First-principles data

- baddeleyite-type HfO2, niobium-fluorine pair (NbHf–FO): DFT-HSE06 complex binding energy for F(O)^• + Nb(Hf)^• ⇌ (F(O)-Nb(Hf))^•• (positive if bound) -0.34 eV, complex binding energy for F(O)^• + Nb(Hf)^× ⇌ (F(O)-Nb(Hf))^• (positive if bound) 0.02 eV, complex binding energy for F(O)^• + Nb(Hf)′ ⇌ (F(O)-Nb(Hf))^× (positive if bound) 0.45 eV
- beta-Ga2O3 (space group C2/m), vacancy-nitrogen pair (VO–NO): PBE0 complex binding energy for N(O)^• + V(O)^•• ⇌ (N(O)-V(O))^••• (positive if bound) -0.47 eV, complex binding energy for N(O)^× + V(O)^•• ⇌ (N(O)-V(O))^•• (positive if bound) 0.11 eV, complex binding energy for N(O)′ + V(O)^•• ⇌ (N(O)-V(O))^• (positive if bound) 1.17 eV, complex binding energy for N(O)′ + V(O)^× ⇌ (N(O)-V(O))′ (positive if bound) 0.28 eV